Formula  System  Functional  Remark  +2/0 trap level above the valence band edge of amorphous InGaZnO4 [eV]
O-vacancy defect near the interface of an amorphous SiO2 film on amorphous InGaZnO4 (model #2)  3.2 Å into the amorphous InGaZnO4 from interface 1  HISS  one site in one model; the glass itself may hold the carrier; a nearby site is lower; a lower state of another sort isn't counted; a lower structure may be missing; the same calculation in HSE06 missed its lab check  2.73